Task: estimate the DFT (LDA) result for Cs2NiPdC4N4Br2 (space group I4/mmm) (remark: doubtful: it includes the strain energy of another functional's geometry).
Answer: mixing energy relative to CsNiC$_2$N$_2$Br and CsPdC$_2$N$_2$Br in the I4/mmm structure 0.904 meV per atom